Computed values

Formula & Symmetry & Case & experimental value & Functional & Remark & Result \\
\hline
FeGeSi & #69 & +1.5% (001) biaxial strain & - & PBEsol & - & lattice parameter a 4.859 Å; b-axis lattice constant 8.114 Å; cell length c 8.013 Å; mass per unit volume 6.584 g/cm^3; average nearest-neighbour interatomic distance 2.458 Å; shortest Ge nearest-neighbour distance 2.465 Å \\
GeSiC2 & P-6m2 & at 8 GPa & - & rev-vdW-DF2 & - & lattice parameter a 3.141 Å; cell length c 5.987 Å; mass per unit volume 4.049 g/cm^3; average nearest-neighbour interatomic distance 1.813 Å; shortest Ge nearest-neighbour distance 1.813 Å; largest Ge–ligand distance in the first coordination shell 1.813 Å \\
CrNaRbO$_3$ & #63 & - & - & PBE+U & - & lattice parameter a 5.915 Å; b-axis lattice constant 10.97 Å; cell length c 5.583 Å \\
Ca2Cd2AlAs & P-6 & +0.5% biaxial strain in the (0001) plane & - & PBEsol & - & lattice parameter a 7.473 Å; cell length c 8.633 Å; mass per unit volume 4.855 g/cm^3; average nearest-neighbour interatomic distance 2.880 Å; shortest Al nearest-neighbour distance 2.740 Å; largest Al–ligand distance in the first coordination shell 3.153 Å \\
CuBiF4 & Cmmm & at 12 GPa & - & PBEsol & doubtful & lattice parameter a 6.215 Å \\
NaRbHI & #99 & [001] axis strained uniaxially by +1% & - & PBE & - & lattice parameter a 4.336 Å; cell length c 7.531 Å; mass per unit volume 2.773 g/cm^3; average nearest-neighbour interatomic distance 2.688 Å; shortest H nearest-neighbour distance 2.204 Å; largest H–ligand distance in the first coordination shell 2.204 Å \\
SnGe$_6$C & #156 & - & - & r²SCAN & - & lattice parameter a 3.896 Å; cell length c 12.85 Å; mass per unit volume 5.569 g/cm^3; average nearest-neighbour interatomic distance 2.301 Å; shortest Ge nearest-neighbour distance 1.999 Å; largest Ge–ligand distance in the first coordination shell 2.666 Å \\
Ni$_2$MnCo$_2$Fe$_5$ & #123 & at 6 gigapascals & - & PBE & - & lattice parameter a 2.864 Å; cell length c 13.58 Å; mass per unit volume 8.491 g/cm^3; average nearest-neighbour interatomic distance 2.430 Å; mean Mn-site bond distance (CN = 14) 2.605 Å \\
Mg$_2$Ge$_2$N$_3$Cl$_3$ & #146 & - & - & PBEsol & - & lattice parameter a 5.509 Å; cell length c 17.27 Å; mass per unit volume 3.756 g/cm^3; average nearest-neighbour interatomic distance 2.105 Å; shortest Mg nearest-neighbour distance 2.110 Å; largest Mg–ligand distance in the first coordination shell 2.593 Å \\
cubic Mg$_2$Ge & - & at 3 gigapascals & Mg2Ge (Fm-3m) at ambient pressure: a = 6.38 Å (300 K); Mg2Ge (cubic, Fm-3m) at ambient pressure: density = 3.09 g/cm³ & r²SCAN & - & lattice parameter a 6.253 Å; mass per unit volume 3.295 g/cm^3; average nearest-neighbour interatomic distance 2.707 Å; shortest Mg nearest-neighbour distance 2.707 Å; largest Mg–ligand distance in the first coordination shell 2.707 Å; volumetric strain -4.754 % \\
V$_2$FeSr$_4$O$_{10}$ & #139 & - & - & PBE+U & - & lattice parameter a 3.927 Å; cell length c 28.18 Å \\
chalcopyrite SnBeAs$_2$ & #122 & [110] axis strained uniaxially by +0.5% & - & PBEsol & - & lattice parameter a 5.593 Å; cell length c 11.23 Å; mass per unit volume 5.249 g/cm^3; average nearest-neighbour interatomic distance 2.347 Å; shortest As nearest-neighbour distance 2.257 Å; largest As–ligand distance in the first coordination shell 2.261 Å \\
MoTa$_4$S$_8$ & #164 & - & - & PBE+D3(BJ) & - & lattice parameter a 3.280 Å; cell length c 24.01 Å; mass per unit volume 7.992 g/cm^3; average nearest-neighbour interatomic distance 2.463 Å; shortest Ta nearest-neighbour distance 2.457 Å; largest Ta–ligand distance in the first coordination shell 2.475 Å \\
InLuO$_2$Se & #10 & at 10 gigapascals & - & PBEsol & - & lattice parameter a 4.220 Å; b-axis lattice constant 3.344 Å; cell length c 5.982 Å; mass per unit volume 8.276 g/cm^3; average nearest-neighbour interatomic distance 2.199 Å \\
GaAl4Sb5 & R3m & - & - & PBE & - & lattice parameter a 4.406 Å; cell length c 53.91 Å; mass per unit volume 4.323 g/cm^3; average nearest-neighbour interatomic distance 2.696 Å; shortest Al nearest-neighbour distance 2.696 Å; largest Al–ligand distance in the first coordination shell 2.701 Å \\
Cu$_{19}$Ni$_7$Rh$_2$ & #99 & - & - & PBE & - & lattice parameter a 3.647 Å; cell length c 24.93 Å \\